First-principles data

* α-cristobalite SiO2(101) surface with 4.9 single silanol groups per nm², C atom (in C8H19HfN2O2; bonded to 2 O and C) of the adsorbed product of the step O-Hf(NEtMe)3* + AcOH → O-Hf(NEtMe)2(OAc)* + HNEtMe (earlier: Hf(NEtMe)4 binds at O-H and loses NEtMe as HNEtMe), at a coverage of 0.61/nm²: r2SCAN ΔSCF on r2SCAN+rVV10 geometries (remark: not checked against measurements; the product may have lower forms; less sure, as electrons probably drifted into a level that the hole pulls down) C 1s BE shift (reference: C attached to C and 2 O in AcOH vapor) -1.25 eV, relaxation contribution to the C 1s chemical shift, referenced to carbon bonded to 2 O and one C in the free AcOH molecule -1.86 eV